At the HSE level, orthorhombic InB₃Sb₂As₂ [No. 38] (-4.5% biaxial strain in the (001) plane, other dimensions held) shows a calculated band gap Eg of 0.00 eV.
According to MGGAC, rhombohedral In₃GaSe₂S₂ [No. 160] (+1% biaxial strain in the (0001) plane) has a calculated band gap Eg of 1.64 eV.
According to HSE, tetragonal Ta₂Ti₅ [No. 139] has a calculated band gap Eg of 0.00 eV.
According to GGA-PBEsol, rhombohedral Au₂SnSb [No. 166] (+1.5% biaxial strain in the (11-20) plane, other dimensions held) has a calculated band gap Eg of 0.00 eV.